Computed values

TM gives a sheet of MoVSe4 (Pm) (1 layer) (remark: doubtful: it includes the strain energy of another functional's geometry) a formation energy per atom of -0.68 eV atom⁻¹.
vdW-DF2 predicts that monoclinic Mo4CrV4 (C2/m) has a formation energy per atom of -0.09 eV atom⁻¹.
HSE06 gives monoclinic Al6Mo2TiSc7 (C2) a formation energy per atom of -0.42 eV atom⁻¹.
PET-MAD-S 1.6 (machine-learned potential) predicts that hexagonal MoHfN2 (P-6m2) has a formation energy per atom of -1.02 eV atom⁻¹.